[RPBE] regular Si–O bond near the a-SiO2/a-InGaZnO4 interface (model 2), 2.1 Å into the amorphous SiO2 from interface 1, total charge 0, reaction: Si-O + a free H atom → Si• + H-O (remark: one path at one site in one model; an end point may not be fully relaxed; the path dips below its end; not checked against measurements): ΔE_rxn = 0.18 eV
[HSE06 on r2SCAN geometries] amorphous In-Ga-O with In:Ga = 3:1, O atom (bonded to 3 In and 1 Ga; 3.78 Å from the defect) at an O vacancy holding two H (charge +2; as one H on metal and a hydroxyl; the missing O was bonded to 3 In; nearest metals In at 1.8 Å, In at 2.2 Å, In at 2.3 Å, In at 3.7 Å and In at 3.7 Å) (remark: such values missed their lab check; a learned potential made the glass): ¹⁷O NMR quadrupolar coupling parameter C_Q = 2.68 MHz
[GGA-PBEsol] Al0.83Sc0.17N (wurtzite), La content 2.08% of cation sites, zero external stress, random alloy modelled by one Al39Sc8LaN48 SQS (remark: not checked against measurements): lattice parameter a = 3.201 Å, c-axis lattice parameter = 5.036 Å
[rev-vdW-DF2//r2SCAN+rVV10] TiCl4 on the bare p(2×2)-reconstructed Ge(100) surface with buckled dimers, molecularly adsorbed at 0.78 per nm² (remark: the same calculation in r2SCAN+rVV10 missed its lab check): adsorption energy (negative if bound) = -0.90 eV
[r2SCAN+rVV10] clean W(110) surface, reaction MoCl5 → MoCl4* + Cl* at a full inhibitor layer of 1,3-dimethylimidazol-2-ylidene (bound by IMe → C5H7N2* + ½ H2; 3.4 per nm²), 1.48 nm² supercell (remark: not checked against measurements; an unconfirmed saddle; the inhibitors move aside, over an unknown barrier): transition-state energy referenced to the reactants at infinite separation = -3.21 eV, transition-state energy relative to the adsorbed state = 0.22 eV, increase in TS energy caused by the inhibitor, relative to the uninhibited surface, each at its best site = 3.55 eV
[GGA-PBEsol] superlattice of alternating (110) layers of rock-salt MgO and BeO, 2 and 2 cation planes in turn, stress-free, space group P1, pseudocubic axes a ≤ b, single domain at 0 K and fixed strain (remark: not checked against measurements; the rock-salt cell is probably only metastable; r2SCAN+rVV10 misses the rise in permittivity seen in real (Be,Mg)O films): k value normal to the layers between fields of ±1 MV/cm = 7.73, ΔP⊥ at an out-of-plane field of 1 MV/cm = 0.60 μC/cm², volumetric energy density on charging to 1 MV cm⁻¹ perpendicular to the layer planes = 0.30 J/cm³
[r2SCAN+rVV10] otherwise H-covered Si(001)-2×1, gain peak (mostly the Ge-H stretch of GeH bonded to Ge and two Si) in the infrared difference spectrum (after less before, reacting groups only, field normal to the surface, 20 cm-1 line width) of the step SbH3(g) → SbH2* + H* (at the two atoms of one dimer (bare Ge and bare Ge)), 2.4 nm² cell (remark: the product may have lower forms): ν̃_harm = 2061 1/cm
[DD-PBE0 on HSE06 geometries] α-quartz SiO2 (P3221), Mg on Si's site next to P on Si's site, charge 0, spin 1/2, about C1 symmetry (remark: HSE06, which gave the structure, may spread the hole too far): combined contribution of all magnesium atoms to the net spin magnetisation = -0.01 electrons, combined contribution of all oxygen atoms to the net spin magnetisation = 1.01 electrons, combined contribution of all phosphorus atoms to the net spin magnetisation = 0.00 electrons, combined contribution of all silicon atoms to the net spin magnetisation = -0.01 electrons
[HSE06 on r2SCAN+rVV10 geometries] free-standing (001) slab of monoclinic (P21/c) HfO2 with 6 cation layers, surface excess of 1 O per 26 Å² on each side, as peroxo species (remark: not checked against measurements): surface energy σ (mean of both faces, relative to the crystal and free O2 at 0 K) = 1.77 J m⁻², excess energy over the bulk monoclinic (P21/c) polymorph and free O2 molecules at 0 K = 486.5 meV per cation, energy of the peroxide-bearing film minus that of the bare film and the O2 consumed, per added O = 0.266 eV, magnitude of the vacuum potential step across the slab = 0.00 eV, IE shift vs. bare film (from bulk Ev, avg. of both faces) = 0.15 eV
[ωB97M-V//ωB97X-D3(BJ)] gaseous SeCl(OMe), name: chloro(methoxo)selenium (remark: not checked against measurements): first vertical ionization energy = 9.03 eV, adiabatic IP = 8.69 eV, vertical electron affinity = 0.05 eV, adiabatic electron affinity = 1.69 eV, vertical electron detachment energy of the anion = 3.60 eV
[r²SCAN] rutile TiO2 (#136), V_O–H_i pair, charge +1, C2v symmetry, local vibrational mode: the 2nd highest of 2 (remark: the perfect host has unstable modes in r2SCAN; the H fills the vacancy): ν_harm = 1009 1/cm, harmonic wavenumber for a supercell of 78 lattice sites with single-k-point sampling = 987 1/cm
[ωB97X-D3(BJ)] gaseous Al(N(CH3)2)3: permanent electric dipole moment (μ) = 0.00 D